{"compound": "Fr₂BaPbF₆", "space_group": "R3", "method": "r²SCAN+SOC", "formation energy referenced to the R3c phases of FrPbF₃ and FrBaF₃ [meV atom⁻¹]": 5.946}